Simulation summary

r²SCAN predicts that monoclinic In<sub>3</sub>AlNP<sub>3</sub> [#8] has a shortest distance from Al to its first shell of neighbours of 2.127 Å and a longest distance from Al to its first shell of neighbours of 2.467 Å.